Crystal	Space group	Case	Functional	Atomic volume [A^3/atom]
Pt3NiGeSi3	No. 6	+3% [001] uniaxial strain	PET-OMat-S (machine-learned potential)	15.1
Ta-Fe compound TaFe2	No. 227	-	MACE-MPA-0 (machine-learned potential)	13.2
copper manganese arsenide CuMnAs	No. 25	(001) biaxial strain, ε = +1%	SevenNet-l3i5 (machine-learned potential)	14.5
GaB2N2P	No. 156	external pressure of 12 GPa	DFT (PBEsol)	9.2
ruthenium gold aluminum boride Ru3AuAlB7	No. 6	(001) biaxial strain, ε = +1%	DFT (PBEsol)	10.1
Ca2MgPbGe2	P-4m2	P-4m2 order with 67% unlike pairs	MACE-MPA-0 (machine-learned potential)	28.5
Hf2Zr3CN4	No. 166	(0001) biaxial strain, ε = +0.5%	PET-MAD-S 1.6 (machine-learned potential)	12.2
hafnium tantalum carbide Hf2Ta3C5	No. 166	external pressure of 4.5 GPa	DFT (PBE)	11.5
YScV2Si4S4	I4mm	+2.4% biaxial strain in the (001) plane	PET-MAD-S 1.6 (machine-learned potential)	16.6
Au-Cu-Sn compound AuCu3Sn4	No. 12	-	DFT (PBEsol)	19.6
tantalum niobium carbide TaNbC2	No. 156	-	DFT (PBEsol)	11.0
InAl2PAs2	Imm2	-	DFT (PBE)	24.4